Computed values

Within r2SCAN meta-GGA, a threefold-coordinated Si atom with one dangling bond and three C neighbours, near the interface between SiO₂ and the polar (0001) and (000-1) faces of 4H-SiC (model no. 2) (0.8 Å into the 4H-SiC from interface 1, the Si face, (0001), of 4H-SiC against SiO2) (remark: one site in one model; shallow levels aren't counted) is found to have a thermodynamically stable charge state with E_F at the 4H-SiC valence band maximum of 1 e and a stable charge state at the CBM of 4H-SiC of -1 e.